DFT results

When Ta5Mn4Ni (P4/mmm) (+1% biaxial strain in the (001) plane) is calculated with hybrid DFT (HSE06), the density of states N(E) averaged over approximately E_F ± 0.2 eV is 0.366 states/eV per atom, the strain energy is 3.986 meV atom⁻¹ and the average of the two in-plane principal stresses (tension taken as positive) is 4.419 GPa. We ran DFT (r2SCAN) on Cu4 Fe2 S3 Se1 (Cm) and found that its density of states N(E) averaged over approximately E_F ± 0.2 eV is 0.429 states/eV per atom. We ran DFT (r2SCAN) on As2 Cu2 Pb1 Sr1 (P-3m1) (on the lattice of SrCaCu2As2) and found that its density of states N(E) averaged over approximately E_F ± 0.2 eV is 0.124 states/eV per atom. When Co4 Ga3 Ge1 (P4/mmm) is calculated with DFT (r2SCAN), the density of states N(E) averaged over approximately E_F ± 0.2 eV is 0.411 states/eV per atom, the spin polarization around the Fermi energy is 27.89 % and the maximum spin magnetic moment on a single atom is 0.762 μ_B. When Ag4 Cd1 La5 (P4/mmm) (-1% biaxial strain in the (001) plane) is calculated with v2-sregTM, the density of states N(E) averaged over approximately E_F ± 0.2 eV is 1.196 states/eV per atom. When Ag1 Sb1 Te2 (Cmmm) is calculated with DFT (r2SCAN), the density of states N(E) averaged over approximately E_F ± 0.2 eV is 0.392 states/eV per atom, the mean carrier speed at the Fermi energy is 7.966 10⁵ m/s and the total energy with respect to the Amm2 structure is -0.20 meV atom⁻¹. When Hf1 Mo3 N4 (C2/m) (-3% uniaxial strain along [001]) is calculated with DFT (r2SCAN), the density of states N(E) averaged over approximately E_F ± 0.2 eV is 0.328 states/eV per atom, the strain energy is 13.70 meV atom⁻¹ and the axial stress under uniaxial loading (tensile positive) is -13.95 GPa. When Ge4 Ti1 V1 (F222) is calculated with revTPSS, the density of states N(E) averaged over approximately E_F ± 0.2 eV is 0.443 states/eV per atom. We ran DFT (r2SCAN) on WAlCu (I4mm) and found that its density of states N(E) averaged over approximately E_F ± 0.2 eV is 0.363 states/eV per atom and its mean carrier speed at the Fermi energy is 5.482 10⁵ m/s. When Cu2 Mg1 Pd5 (I4/mmm) is calculated with DFT-PBEsol, the density of states N(E) averaged over approximately E_F ± 0.2 eV is 0.924 states/eV per atom, the Voigt–Reuss–Hill shear modulus is 52.07 GPa, the polycrystalline Young's modulus (Hill) is 141.4 GPa, the elastic stiffness coefficient c11 is 211.2 GPa, the elastic stiffness coefficient c12 is 135.2 GPa and the elastic stiffness coefficient c13 is 153.1 GPa. We ran TM on Pd6IrPt (P4/mmm) and found that its density of states N(E) averaged over approximately E_F ± 0.2 eV is 1.685 states/eV per atom. When Nb7 Ta2 (C2/m) (at 2 GPa) is calculated with DFT (r2SCAN), the density of states N(E) averaged over approximately E_F ± 0.2 eV is 1.362 states/eV per atom.